Simulation summary

OCH₃-functionalized α-cristobalite SiO₂(101) (4.9 groups/nm²), Cl atom (in AlCl2; bonded to Al; one of 2 alike) of reacted AlCl3 (split into AlCl2 (on O) and CH3Cl (with CH3 from the slab, with no bond to the surface)), at a coverage of 0.61/nm² by r2SCAN ΔSCF on r2SCAN+rVV10 geometries (remark: its lab check passed, but had no case like this; other products may be lower) → core-level Cl 2p3/2 binding energy (from the vacuum level of the adsorbate-free surface, calibrated to one measured line) 203.62 eV
amorphous HfO₂ with 6.7 OH groups/nm², C atom (in C6H17HfN2O; bonded to 2 H, N and C; 2.5 Å above the adsorbate-free surface's top heavy atom) of the adsorbed product of the step O-Hf(NEtMe)3* + H2O → O-Hf(NEtMe)2(OH)* + HNEtMe (earlier: Hf(NEtMe)4 binds at O-H and loses NEtMe as HNEtMe), at a coverage of 0.84/nm² by PBEsol ΔSCF on r2SCAN+rVV10 geometries (remark: its lab check passed, but had no case like this; one small patch, and a learned potential made the glass; the product may have lower forms) → core-level C 1s binding energy (from the vacuum level of the adsorbate-free surface, calibrated to one measured line) 289.74 eV